DFT results

| Formula | Symmetry | System | Method | Remark | net μ_spin per cell [Bohr magnetons] | Maximum site-projected spin moment [Bohr magnetons] |
|---|---|---|---|---|---|---|
| TiPtSi | Pnma | neutral Li in an interstitial position (Liᵢ), 24-atom simulation cell | TPSSh | doubtful | 0.000 | 0.001 |